Computed values

crystal; case; functional; no. of H-bonds accepted from outer H₂O
aqueous [NbO(C2H4NO2)(OH)2(H2O)]; "octahedral, singlet, ligand bound by 1 amine N and 1 carboxyl O; ligand, in any protonation state: glycinate"; B3LYP-D4/C-PCM with 12 explicit outer waters; 5